Calculated properties

[DD-r2SCAN] monoclinic HfO₂, niobium at the hafnium position neighboring aluminum at the hafnium position, in its lowest form at each charge (remark: the pair may not be bound; its two charges lie on unlike sites or axes; not checked against measurements): ε(−/2−) − E_v = 5.10 eV, pressure coefficient of the energy separation from the VBM up to the (-1/-2) level = 31 meV/GPa, pressure coefficient of E_C − ε(-1/-2) = -23 meV/GPa